{"compound": "Al5GaSb5As", "space_group": "No. 8", "method": "DFT-r2SCAN", "average distance from the Sb site to its 4 nearest neighbors [Å]": 2.661}
{"compound": "Hg3SbI3", "space_group": "Pm", "method": "DFT-r2SCAN", "average distance from the Sb site to its 4 nearest neighbors [Å]": 2.713}
{"compound": "TaSbO", "space_group": "P21/c", "method": "DFT-r2SCAN", "average distance from the Sb site to its 4 nearest neighbors [Å]": 2.898}
{"compound": "Al4NPSb2", "space_group": "Pm", "method": "DFT-r2SCAN", "average distance from the Sb site to its 4 nearest neighbors [Å]": 2.651}
{"compound": "ordered Ga0.5Al0.5Sb", "space_group": "No. 11", "method": "DFT-r2SCAN", "average distance from the Sb site to its 4 nearest neighbors [Å]": 2.721}
{"compound": "Ca2Sb2O7", "space_group": "No. 12", "method": "DFT-r2SCAN", "average distance from the Sb site to its 4 nearest neighbors [Å]": 1.895}